DFT results

Ge1 S8 Sn3 (P4̄, No. 81), (1 1 0)-oriented surface
functional: band alignment in G0W0 (on r2SCAN's bands)
remark: from the mean of two faces 0.5 eV apart
G0W0 ionization potential of the most stable surface: 7.80 eV
EA (G0W0): 4.44 eV

Ba1 Ca1 F10 Y2 (I4/mmm, No. 139), (1 0 1)-oriented surface
functional: band alignment in G0W0 (on r2SCAN's bands)
G0W0 ionization potential of the most stable surface: 10.90 eV
E_vac − E_CBM (G0W0, most stable face): 0.01 eV

Si2Se3S (I212121), (110) surface
functional: band alignment in G0W0 (on r2SCAN's bands)
remark: from the mean of two faces 0.3 eV apart
G0W0 ionization potential of the most stable surface: 7.19 eV
EA (G0W0): 4.03 eV

Al2 Ba6 O9 (I4/m, No. 87), (1 0 1)-oriented surface
functional: band alignment in G0W0 (on r2SCAN's bands)
G0W0 ionization potential of the most stable surface: 5.72 eV
EA (G0W0): 1.14 eV